First-principles data

DFT-r2SCAN run on ordered Al₂Zr₀.₅Ti₀.₅O₅ in #38 (remark: doubtful: the cell and its end members may not have kept one structure) finished: enthalpy of mixing ΔH_mix from the Cmcm end members Al₂TiO₅ and Al₂ZrO₅ = 3.615 meV/atom